Computed values

reaction Ni(dmap)* → Ni(CH3N(CH3)CH2C(CH3)O)* + H* on Al-terminated NiAl(100), dmap: 1-dimethylamino-2-propoxide / r2SCAN+rVV10//rev-vdW-DF2 (remark: the same calculation in rev-vdW-DF2 missed its lab check; the barrier may be too low, as DFT didn't follow the whole path) / activation energy from the adsorbed reactant 1.43 eV
In-Ga-O in the amorphous phase (In:Ga at. ratio 3:1), O atom (bonded to 3 In at 2.05 to 2.12 Å), defect-free quenched configuration #5 / HSE06 on r2SCAN geometries (remark: such values missed their lab check; a learned potential made the glass) / ¹⁷O quadrupole coupling C_Q (eQV_zz/h) 4.81 MHz
unfunctionalized TiN(100), ordered monolayer of the alkyne C12H5F17 (R-C≡CH → RCC* + ½ H2, R = 1H,1H,2H,2H-perfluorodecyl), molecular coverage 3.2 nm⁻², 2 per periodic cell / optB88-vdW on rev-vdW-DF2 geometries (remark: not checked against measurements; noisy by about 0.05 eV) / work function of the bare surface 3.19 eV
diamond-cubic Ge (Fd3̄m), Fᵢ–S(Ge) pair, at the measured lattice, charge +1, C3v symmetry, local vibrational mode: the only one, mainly a stretch of Ge-F / HSE06 hybrid DFT (remark: the cell may be too small) / harmonic wavenumber for a supercell of 64 lattice sites with single-k-point sampling 457 cm⁻¹